compound; system; method; remark; result
free-standing (001) slab of tetragonal (P42/nmc) HfO2 with 6 cation layers; indexing cell: 3.6 × 3.6 × 5.2 Å, adsorbate: O (as peroxide), coverage per face: 2 O per 25 Å² cell; r2SCAN+rVV10; "the same calculation in HSE06 missed its lab check; it may have no barrier to the lower form; only metastable; the k-mesh can miss a band edge"; "ionisation energy (from the bulk band edge, face with the higher vacuum level) 9.41 eV; ionisation energy (from the bulk band edge, face with the lower vacuum level) 7.87 eV"
a free-standing (101) film of 8 cation layers cut from polar orthorhombic (Pca21) ZrO2; polar axis c, with 2 × (OH⁻ added on the positive face and H⁺ added on the negative face) per 37 Å² cell; one-shot HSE06 on r2SCAN+rVV10 orbitals and geometries; "this method missed its lab check; it may have no barrier to the lower form; sensitive to the arrangement of H; only metastable; the k-mesh can miss a band edge"; "ionisation energy (from the bulk band edge, polarization's positive face) 6.42 eV; ionisation energy (from the bulk band edge, polarization's negative face) 6.18 eV"